Calculated properties

crystal, symmetry, case, theory, remark, ²⁷Al isotropic hyperfine coupling constant [MHz], axial part b of the aluminum-27 hyperfine interaction (A∥ = A_iso + 2b) [MHz]
wurtzite AlN, P63mc, "S on N's site next to S on N's site, charge -1, spin 1/2, about Cs symmetry, nucleus: Al with 3 N at 1.89 to 1.90 Å and 1 S at 2.25 Å, with the most spin", r2SCAN on HSE06 geometries, the isotropic part lacks core polarization, 289, 30.6